Calculated properties

DFT (r2SCAN) gives Ag migration by the vacancy mechanism in Nb4N3 (I4/mmm) (on Nb's site, paired with a vacancy of Nb) (remark: not checked against measurements; activation energies built on it missed their lab check) an activation energy for migration within the (001) plane of 3.81 eV, an upper bound on the migration barrier for three-dimensional diffusion of 4.67 eV and an energy of the highest solute–vacancy exchange transition state above the lowest-energy solute–vacancy pair of 2.06 eV.
detailed balance with unit sticking on optB88-vdW//rev-vdW-DF2 gives MeCpH(ads) on Ir(100) (MeCpH: 1-methylcyclopentadiene) (remark: the same calculation in rev-vdW-DF2 missed its lab check on binding energies) a log10(k$_{des}$/s⁻¹) at 200 °C of -11.9, a log10(k$_{des}$/s⁻¹) at 300 °C of -6.5 and a log10(k$_{des}$/s⁻¹) at 400 °C of -2.7.
HSE06 on r2SCAN geometries predicts that an O atom (bonded to 3 In; 3.86 Å from the defect) at interstitial H (charge -1; as a hydroxyl; nearest metals Ga at 2.5 Å, In at 2.7 Å, In at 2.9 Å, In at 2.9 Å and In at 2.9 Å) in amorphous In-Ga-Zn-O (In:Ga:Zn = 10:1:1) (remark: such values missed their lab check; a learned potential made the glass; metals trap two of the electrons, and in HSE06 such forms are almost never as stable as charge +1; the sign means little, as η is near 1) has a ¹⁷O C_Q of 3.09 MHz.
DFT (r2SCAN) predicts that Cr substituting for Si at an undissociated screw dislocation in silicon (Si) (Fd-3m) (Burgers vector 1/2⟨110⟩, line along ⟨110⟩, core structure: glide set, reconstructed with a double period, one defect per 15.4 Å of line) (remark: this method missed its lab check) has a defect–dislocation binding energy at midgap E$_{F}$, q = -1 at the core and q = 0 in the bulk, positive for attraction of 1.02 eV, a dislocation binding energy of the defect with charge 0, positive if attractive of 0.82 eV and a dislocation binding energy of the defect with charge -1, positive if attractive of 1.41 eV.
DFT (LDA) predicts that polar orthorhombic (Pca21) ZrO$_{2}$ with Y on 6.25% of the cation sites and H on 3.12% of the anion sites (stress-free, Zr$_{30}$Y$_{2}$O$_{62}$H$_{2}$ SQS supercell, one configuration) (remark: not checked against measurements) has a calculated VBM–CBM gap (counting any defect levels) of 3.84 eV.
r2SCAN ΔSCF on r2SCAN+rVV10 geometries predicts that an O atom (bonded to C, and to Al of the surface; O-C 1.19 Å, O-surface Al 1.97 Å) of intact adsorbed CoCp(CO)2 on pristine AlN (10-10) facet (areal coverage of 1.08 per square nanometer) (remark: not checked against measurements) has a core-level O 1s binding-energy shift (relative to O bonded to C in gaseous CoCp(CO)2) of -0.48 eV, an initial-state part of the O 1s shift (relative to O bonded to C in gaseous CoCp(CO)2) of 0.93 eV and a final-state (screening) part of the O 1s shift (relative to O bonded to C in gaseous CoCp(CO)2) of -1.41 eV.
PBEsol ΔSCF on HSE06 geometries gives an In atom (bonded to 6 O at 2.06 to 2.43 Å; 2.4 Å from the defect's centre; 5.3 Å into the amorphous InGa3Zn2O8 from the other interface) at an O vacancy (charge +2; 6.5 Å into the amorphous InGa3Zn2O8 from the interface) in a stack of Al$_{2}$O$_{3}$ on InGa$_{3}$Zn$_{2}$O$_{8}$ (both amorphous) (remark: atoms' shifts narrowly missed their lab check; one small model of the interface; includes a wider rearrangement of the stack; atoms move off their sites) a defect-induced shift in the In 3d binding energy of the same atom of 0.41 eV, an initial-state contribution to the In 3d core-level shift relative to the same atom without the defect of 0.40 eV and a screening part of the defect-induced In 3d core-level shift (same atom, with vs. without the defect) of 0.01 eV.
DFT (r2SCAN) predicts that an O atom (bonded to 2 In, 1 Ga and 1 Zn; 3.84 Å from the defect) at interstitial H (charge -1; as H on metal; nearest metals Zn at 1.9 Å, In at 1.9 Å, Zn at 2.1 Å, Zn at 2.2 Å and In at 3.4 Å) in amorphous In-Ga-Zn oxide (In:Ga:Zn = 2:1:3) (remark: not checked against measurements; a learned potential made the glass; usually not the lowest form at this charge; includes a lasting rearrangement of the glass; without the cell's charged background, about 0.2 eV higher per unit of positive charge; with the core hole its sign may differ) has an O 1s XPS binding energy shift (initial-state approximation) referenced to the mean of all O sites in the defect-free film of 0.35 eV and a change in the atom's initial-state O 1s binding energy on introducing the defect of -0.12 eV.
PBEsol on HSE06 geometries predicts that a lanthanum–fluorine defect pair (LaHf–FO) in HZO (HfZrO$_{4}$) (Pc) (polar orthorhombic phase, Hf and Zr in alternate (001) planes, charge -1, spin 1/2, on the O site with 1 Hf and 2 Zr at a mean 2.11 Å, about C1 symmetry, nucleus: Zr with 6 O at 2.10 to 2.40 Å and 1 F at 2.16 Å, with the most spin) (remark: hardly checked against measurements for such a metal; the orbital term is left out, and may be large; the isotropic part lacks core polarization) has an anisotropic component (A∥ − A$_{iso}$)/2 of the ⁹¹Zr hyperfine tensor of -12.1 MHz.
hybrid DFT (HSE06) gives a Ga vacancy near the interface of SiO2 on the polar faces of Al0.25Ga0.75N (3.9 Å into the Al0.25Ga0.75N from interface 2, the N face, (000-1), of Al0.25Ga0.75N against SiO2, at a site bonded to 4 N) (remark: one site in one model; shallow levels aren't counted; the defect moves or rebonds away from this site; includes a wider rearrangement of the stack) a most stable defect charge state with the Fermi energy at the valence-band maximum of Al$_{0.25}$Ga$_{0.75}$N of 4 e and a stable charge state for the Fermi level at the Al$_{0.25}$Ga$_{0.75}$N conduction band minimum of -3 e.
hybrid DFT (HSE06) predicts that NH2 on Te's site in free-standing monolayer 2H-MoTe2 (remark: a lower bound, as the guest's own compounds aren't counted; not checked against measurements) has a formation energy in the neutral charge state in the Mo-rich limit, with N and H referenced to gas-phase N$_{2}$ and H$_{2}$, respectively of 0.20 eV and a formation energy in the neutral charge state in the Te-rich limit, with N and H referenced to gas-phase N$_{2}$ and H$_{2}$, respectively of 0.70 eV.
ωB97M-V/C-PCM//B3LYP-D4 predicts that the aqueous cleavage of the Si-Si bond of Si(SiH3)(OH)2-SiH3 (a cluster model of silicon) by OH⁻ (6 further explicit waters, etchant at 1 mol/L, associative path) (remark: this method missed its lab check) has a G$_{rel}$ of the product complex (25 °C, reference: infinitely separated reactants) of -133.2 kJ/mol.
DFT (r2SCAN) predicts that a freestanding NW (wire axis ∥ [111], D = 0.45 nm) of OsAl (Pm-3m) (6 atoms per unit cell, composition Al$_{3}$Os$_{3}$) has a N$_{broken}$/N$_{bulk}$ for bonds no longer than 3.12 Å in the ideal cut of 57 % and a proportion of under-coordinated atoms in the unrelaxed, as-cut geometry of 100 %.
transition-state theory on RPBE//r2SCAN+rVV10 gives the reaction O-Sb(OEt)2* → O-Sb(OH)(OEt)* + CH2=CH2 (alkene elimination; following O-H* + Sb(OEt)3 → O-Sb(OEt)2* + EtOH; the grafted Sb is bonded to one O of the surface) on α-cristobalite SiO2(101) with 4.9 single silanols per nm² (1.63 nm² cell) (remark: not checked against measurements) a log10 of the rate constant in s⁻¹ at 100 °C of -12.1, a log10 of the rate constant in s⁻¹ at 200 °C of -6.8, a log10 of the rate constant in s⁻¹ at 300 °C of -3.4 and a log10 of the rate constant in s⁻¹ at 400 °C of -0.9.
ωB97M-V//ωB97X-D3(BJ) predicts that the gas-phase dissociative electron attachment e⁻ + PtHMe(cod) → PtMe(cod)⁻ (rearranged) + H (cod: 1,5-cyclooctadiene) (remark: not checked against measurements) has a reaction threshold energy from thermochemistry at 0 K of 2.31 eV.
PBEsol ΔSCF on r2SCAN+rVV10 geometries gives a Si atom (bonded to 2 H and N, and to 2 O of the surface) of intact adsorbed SiH3(NMe2) on hydroxylated m-HfO$_{2}$(-111) with terminal and bridging OH coverages of 2.3 and 2.3 nm⁻² (areal coverage of 0.76 per square nanometer) (remark: its lab check passed, but had no case like this) a Si 2p3/2 core-level binding energy (CLBE, from the surface's pre-adsorption vacuum level, aligned to one measured peak) of 106.09 eV.
rev-vdW-DF2 predicts that SiH$_{2}$Cl$_{2}$/Si-terminated NbSi$_{2}$(10-12) with an Br precoverage of 6.5 nm⁻² (cell cross-section 1.53 nm^2) (remark: the surface itself rearranges; an adsorbed state may be short-lived) has a net Bader charge of the adsorbate of -0.02 e, a work function change upon adsorption, ΔΦ of 0.09 eV and a maximum harmonic vibrational wavenumber of the adsorbate of 2233 cm-1.
CCSD(T)//ωB97X-D3(BJ) gives the gas-phase ion-pair formation e⁻ + InMe3(NHMe2) → InMe3⁻ + HNMe2⁺ + e⁻ (remark: not checked against measurements) a reaction threshold energy from thermochemistry at 0 K of 8.88 eV.
PBE0-D3(BJ)/SMD//B3LYP-D4 with no outer waters predicts that the aqueous conversion of [Sn(CH2N5)(OH)(H2O)2] (distorted seesaw, singlet, ligand bound by 1 ring N) to [Sn(CH3N5)(OH)2] (trigonal pyramidal, singlet, ligand bound by 1 ring N, protonated at ring N) (balanced by liquid water; ligand, in any protonation state: 5-aminotetrazolate) (remark: not checked against measurements) has a ΔG°(25 °C) of -13.5 kJ/mol.
r2SCAN on HSE06 geometries gives a nitrogen–nitrogen defect pair (NO–NO) in rutile germanium dioxide (charge +1, spin 1/2, about C1 symmetry, nucleus: O with 3 Ge at 1.87 to 1.92 Å, 2.46 Å from the atom with the most spin) (remark: this charge is never the stable one; in a test radical the isotropic part was over 25% off the all-electron value) an isotropic hyperfine interaction with the oxygen-17 nucleus of -3.63 MHz and a ¹⁷O anisotropic hfi parameter (A∥ − a)/2 of -12.3 MHz.
r2SCAN with HSE06 band edges gives a substitutional vanadium impurity at the strontium site in tausonite (strontium titanate) (remark: a further charge may be stable; this method missed its lab check) a most positive stable charge state of 3 e and a lowest stable net charge of 0.00 e.
binary-encounter-Bethe (BEB) theory on G0W0 levels//ωB97X-D3(BJ) predicts that gaseous Ir(EtCp) (name: (ethylcyclopentadienyl)iridium) (remark: not checked against measurements) has a 50 eV total electron ionisation (EI) cross-section of 26.6 Å², a 70 eV total electron ionisation (EI) cross-section of 27.5 Å², a 100 eV total electron ionisation (EI) cross-section of 26.3 Å², a 200 eV total electron ionisation (EI) cross-section of 20.5 Å², a 500 eV total electron ionisation (EI) cross-section of 11.9 Å² and a 1000 eV total electron ionisation (EI) cross-section of 7.18 Å².
transition-state theory on RPBE//r2SCAN+rVV10 gives the etch step (*Ge)SiF3 + HCl(g) → *GeH + SiClF3(g) (HCl breaking the last Si-Ge back bond) on Ge(111) surface with each topmost Ge atom bonded to one H atom (supercell cross-section 1.25 nm²) (remark: r2SCAN+rVV10 missed its lab check on barriers) a log base 10 of the number of barrier crossings per second per open site from the gas at 25 °C and 1 Torr of -27.2, a log base 10 of the number of barrier crossings per second per open site from the gas at 250 °C and 1 Torr of -14.4 and a log base 10 of the number of barrier crossings per second per open site from the gas at 600 °C and 1 Torr of -7.4.
RPBE//rev-vdW-DF2 predicts that TaI5 adsorbed on Si-terminated TaSi2(10-12) precovered with 7.9 Cl per nm² (1.53 nm² cell) (remark: the same calculation in rev-vdW-DF2 missed its lab check on clean surfaces; the surface itself rearranges; the layer rearranges into a lower form than its reference; an adsorbed state may be short-lived; may include a further rebuilding of the surface) has an E$_{ads}$ (negative if bound) of 0.41 eV.
r2SCAN + T-matrix and Boltzmann transport gives a substitutional silver impurity at the zinc site (AgZn) in wurtzite zinc oxide (charge state -1, free-carrier scattering neglected, defect concentration 1 × 10²⁰ cm⁻³, directionally averaged) (remark: this method missed its lab check on dopants that give free carriers; the defect's scattering is probably a little low; rough, as an atom is too loosely held to be harmonic) a lattice thermal conductivity (LTC) at T = 200 K of 36.8 W/(m·K), a lattice thermal conductivity (LTC) at T = 400 K of 21.0 W/(m·K) and a lattice thermal conductivity (LTC) at T = 600 K of 14.4 W/(m·K).
DFT (r2SCAN) predicts that an O atom (bonded to 2 In, 1 Ga and 1 Zn; to 1 In, 1 Ga and 1 Zn without the defect; 3.47 Å from the defect) at interstitial H (charge +1; as a hydroxyl; nearest metals In at 2.5 Å, Zn at 2.5 Å, Zn at 2.8 Å, In at 2.9 Å and In at 3.0 Å) in amorphous In-Ga-Zn-O (In:Ga:Zn = 3:2:1) (remark: not checked against measurements; a learned potential made the glass; without the cell's charged background, about 0.2 eV higher per unit of positive charge; with the core hole its sign may differ) has an O 1s XPS binding energy shift (initial-state approximation) referenced to the mean of all O sites in the defect-free film of 0.73 eV and a change in the atom's initial-state O 1s binding energy on introducing the defect of 0.34 eV.
hybrid DFT (HSE06) predicts that an O atom (bonded to 4 Hf at 2.05 to 2.64 Å; 3.0 Å from the defect's centre; 5.6 Å into the amorphous HfO2 from the other interface) at an O vacancy with added F (charge +1; 5.5 Å into the amorphous HfO2 from the interface) in a stack of HfO$_{2}$ on In$_{2}$O$_{3}$ (both amorphous) (remark: one small model of the interface) has an IAO partial charge on O in the ground state of -0.77 e.
r2SCAN-D4//rev-vdW-DF2 predicts that gaseous AlC12H26NO3 in the saturated vapor over solid Al2(C11H23NO3)2(Me)2 (C11H23NO3 has SMILES COCCN(CC(C)(C)[O-])CC(C)(C)[O-]) (1 formula unit per primitive cell of the P-1 molecular crystal) (remark: the same calculation in rev-vdW-DF2 missed its lab check on differences between like compounds; melting and decomposition are ignored; this method overstates metal-organics' vapor pressures, on average over tenfold) has a mole fraction x at the 1 Torr vapor-pressure temperature of 0.00049.
DFT (r2SCAN) gives a Zn atom (bonded to 5 O; 2.49 Å from the defect) at interstitial H (charge +1; as a hydroxyl; nearest metals Zn at 2.3 Å, Ga at 2.5 Å, Zn at 2.5 Å, In at 2.7 Å and Ga at 2.9 Å) in amorphous In-Ga-Zn-O (In:Ga:Zn = 2:1:2) (remark: not checked against measurements; a learned potential made the glass; without the cell's charged background, about 0.2 eV higher per unit of positive charge; with the core hole its sign may differ) a Zn 1s XPS binding energy shift (initial-state approximation) referenced to the mean of all Zn sites in the defect-free film of -0.19 eV and a change in the atom's initial-state Zn 1s binding energy on introducing the defect of 0.05 eV.
DFT (r2SCAN) predicts that a substitutional bismuth impurity at the lanthanum site (BiLa) in hexagonal lanthanum oxide (P-3m1) (total spin moment of 0 μB in the +2 charge state and 1 μB in the +1 charge state) (remark: one charge is never the lowest (negative U); from an extrapolated curve; such values missed their lab check) has an E$_{rel}$ (q = +2, from the q = +1 geometry) of 1.42 eV.
DFT (LDA) predicts that Pca2₁ ZrO$_{2}$ with Si on 3.12% and Ce on 3.12% of the cation sites (stress-free, Zr$_{30}$SiCeO$_{64}$ SQS supercell, one configuration) (remark: not checked against measurements) has a lattice constant a of 5.223 Å, a lattice parameter b of 5.014 Å and a lattice parameter c of 5.034 Å.
PBEsol on r2SCAN geometries predicts that vacancy-assisted bismuth migration in ScAl (Pm-3m) (initial Bi substitution on the Sc sublattice with an Sc vacancy, most stable pair places Bi on an Al site, chemical-potential bounds set by the pure elements or zero vacancy formation energy, no other compounds considered) (remark: the same calculation in r2SCAN missed its lab check; the whole cell distorts, so it may depend on the cell's size; may not be converged with the cell's size; an upper bound; diffusion in real samples may be far faster) has an activation energy of diffusion with equilibrium vacancies, Sc-rich of 2.26 eV and an activation energy of diffusion with equilibrium vacancies, Al-rich of 1.32 eV.